At the r²SCAN level, Pb3CdTe4 in P4/mmm shows a density of 7.749 g/cm^3, a mean NN distance of 3.121 Å, a cell length a of 4.567 Å, a lattice parameter c of 12.78 Å and a mean bond length between the Cd site and its 6 nearest neighbours of 3.165 Å.

At the r²SCAN level, NaLaHfO4 in P4/nmm shows a density of 6.459 g/cm^3, a mean NN distance of 2.107 Å, a cell length a of 3.900 Å, a lattice parameter c of 13.67 Å and a mean bond length between the Hf site and its 5 nearest neighbours of 2.011 Å.

According to GGA-PBEsol, Sn7Sb in I-42m has a density of 7.302 g/cm^3, a mean NN distance of 3.016 Å, a cell length a of 8.251 Å, a lattice parameter c of 6.365 Å and a mean bond length between the Sb site and its 6 nearest neighbours of 3.079 Å.

At the r²SCAN level, HfNbTiN3 in P312 shows a density of 9.105 g/cm^3, a mean NN distance of 2.222 Å, a cell length a of 5.234 Å, a lattice parameter c of 5.555 Å and a mean bond length between the Ti site and its 6 nearest neighbours of 2.222 Å.

According to r²SCAN, ordered CdPbS0.5Te1.5 in P3m1 has a density of 5.760 g/cm^3, a mean NN distance of 2.836 Å, a cell length a of 4.663 Å, a lattice parameter c of 16.14 Å and a mean bond length between the Pb site and its 4 nearest neighbours of 3.031 Å.

According to GGA-PBEsol, LaYGa2In2 in P-3m1 has a density of 7.036 g/cm^3, a mean NN distance of 2.860 Å, a cell length a of 4.636 Å, a lattice parameter c of 7.569 Å and a mean bond length between the Ga site and its 3 nearest neighbours of 2.699 Å.

According to r²SCAN+rVV10, In2TiCl6 in C2/m has a density of 3.466 g/cm^3, a mean NN distance of 2.474 Å, a cell length a of 7.847 Å, a lattice constant b of 9.074 Å, a ∠(a, c) of the conventional cell of 104.0 ° and a Cl-site bond distance averaged over the first neighbor shell of 2.346 Å.

At the HSE level, RbSrSb in P4/nmm shows a density of 3.534 g/cm^3, a mean NN distance of 3.437 Å, a cell length a of 5.674 Å, a lattice parameter c of 8.607 Å and a mean bond length between the Sb site and its 5 nearest neighbours of 3.391 Å.